DFT results

ωB97M-V//r²SCAN+rVV10 predicts that isobutane adsorbed on α-cristobalite SiO2(101) with 4.9 single silanols per nm² (non-dissociative adsorption, θ = 0.61 nm⁻²) (remark: the same calculation in r2SCAN+rVV10 missed its lab check) has an adsorption energy (negative if bound) of -0.39 eV.